Compound	System	Method	Remark	Result
amorphous InGaZnO4	In atom (neighbours O at 2.02, 2.10, 2.16, 2.17 and 2.22 Å; nearest metal Ga at 2.92 Å; 2.42 Å from the defect) at an O vacancy (charge +2; the missing O was bonded to 3 In and 1 Ga; nearest metals Ga at 2.1 Å, In at 2.3 Å, In at 2.4 Å, In at 2.5 Å and Zn at 3.1 Å)	LAK on r2SCAN geometries	such values missed their lab check, which had only other elements; a learned potential made the glass; includes a lasting rearrangement of the glass; the sign means little, as η is near 1	quadrupole coupling C_Q of ¹¹⁵In -178 MHz; field-gradient asymmetry η 0.96
amorphous oxide with a metal composition of In:Ga:Zn = 2:1:1	In atom (bonded to 5 O; 3.24 Å from the defect) at an O vacancy (charge 0; the missing O was bonded to 1 In and 2 Ga; nearest metals Ga at 1.6 Å, Ga at 1.6 Å, In at 2.1 Å, Zn at 3.2 Å and In at 3.2 Å)	LAK on r2SCAN geometries	such values missed their lab check, which had only other elements; a learned potential made the glass	quadrupole coupling C_Q of ¹¹⁵In 200 MHz
amorphous oxide with a metal composition of In:Ga:Zn = 4:2:3	In atom (with a share of the trapped electrons; neighbours O at 2.06, 2.24 and 2.29 Å; H at 2.13 Å; nearest metal In at 2.75 Å; 1.7 Å from the defect) at an O vacancy holding one H (charge -1; as H on metal; the missing O was bonded to 3 In; nearest metals In at 1.7 Å, In at 2.1 Å, In at 2.3 Å, Ga at 3.0 Å and Zn at 3.1 Å)	HSE06 on r2SCAN geometries	such values missed their lab check, which had only other elements; a learned potential made the glass; it may ionize in a larger cell; metals trap two of the electrons, and in HSE06 such forms are almost never as stable as charge +1	quadrupole coupling C_Q of ¹¹⁵In -338 MHz; field-gradient asymmetry η 0.55
amorphous In-Ga oxide (In:Ga = 3:1)	In atom (bonded to 5 O at 2.11 to 2.18 Å), defect-free, quenched sample 2	HSE06 on r2SCAN geometries	such values missed their lab check, which had only other elements; a learned potential made the glass; the sign means little, as η is near 1	quadrupole coupling C_Q of ¹¹⁵In -196 MHz
amorphous In2O3	In atom (bonded to 5 O; 3.79 Å from the defect) at interstitial H (charge -1; as H on metal; nearest metals In at 1.9 Å, In at 1.9 Å, In at 2.6 Å, In at 2.6 Å and In at 3.8 Å)	HSE06 on r2SCAN geometries	such values missed their lab check, which had only other elements; a learned potential made the glass; usually not the lowest form at this charge	quadrupole coupling C_Q of ¹¹⁵In -378 MHz
amorphous oxide with a metal composition of In:Ga:Zn = 3:1:1	In atom (bonded to 5 O; to 6 O without the defect; 3.95 Å from the defect) at interstitial H (charge -1; as a hydroxyl; nearest metals In at 2.7 Å, In at 2.8 Å, In at 2.9 Å, In at 3.0 Å and Zn at 3.1 Å)	HSE06 on r2SCAN geometries	such values missed their lab check, which had only other elements; a learned potential made the glass; metals trap two of the electrons, and in HSE06 such forms are almost never as stable as charge +1; includes a lasting rearrangement of the glass	quadrupole coupling C_Q of ¹¹⁵In 167 MHz